Computed values

## hexagonal yttrium orthoferrite (P6_3cm)
HSE06, on the structure from r²SCAN+U, of the electrons alone, at long wavelengths results
birefringence: 0.069
refractive index: 2.109
observed: YFeO3 (Pnma): size of the birefringence = 0.034 (single crystal, n_a - n_b, light along c, wavelengths 1100-1800 nm; later compensator data somewhat smaller, polarization rotation spectrum)

## BrFSn (Pnma)
r²SCAN, of the electrons alone, at long wavelengths results
birefringence: 0.105
refractive index: 2.012

## SrGa2O4 (P21/m)
r²SCANh, of the electrons alone, at long wavelengths results
birefringence: 0.033
refractive index: 1.861

## Li4WO5 (I4)
r²SCAN+U, of the electrons alone, at long wavelengths results
birefringence: 0.035
refractive index: 1.951

## HfO3Sn (R3m)
HSE06, of the electrons alone, at long wavelengths results
birefringence: 0.068
refractive index: 2.217

## BaHfP2 (I-42d)
HSEsol, of the electrons alone, at long wavelengths results
birefringence: 0.355
refractive index: 2.915

## ordered K0.875Na0.125NbO2F2 (P1)
r²SCANh, of the electrons alone, at long wavelengths results
birefringence: 0.211
refractive index: 1.728

## WTe2O7 (Pmn21)
r²SCAN, of the electrons alone, at long wavelengths results
birefringence: 0.093
refractive index: 2.058

## DyLaO5S2Ti2 (Cmmm)
r²SCAN, of the electrons alone, at long wavelengths results
birefringence: 0.013
refractive index: 2.494

## KLaLiO5Ta (P4/nmm)
r²SCAN, of the electrons alone, at long wavelengths results
birefringence: 0.056
refractive index: 1.861

## BaN3YZr (C2/c)
HSEsol, of the electrons alone, at long wavelengths results
birefringence: 0.108
refractive index: 2.562

## P2SrTh (I4_1/amd)
r²SCAN, of the electrons alone, at long wavelengths results
birefringence: 0.238
refractive index: 3.366

## Li2AlNb2VO10 (I4/m)
r²SCAN, of the electrons alone, at long wavelengths results
birefringence: 0.122
refractive index: 2.144

## Al2GeMgN4 (Pmn2_1)
r²SCAN, of the electrons alone, at long wavelengths results
birefringence: 0.044
refractive index: 2.100

## O6SiSrTe (P312)
r²SCAN, of the electrons alone, at long wavelengths results
birefringence: 0.135
refractive index: 1.767

## O9Y2Zr3 (P-1)
r²SCAN, of the electrons alone, at long wavelengths results
birefringence: 0.043
refractive index: 2.129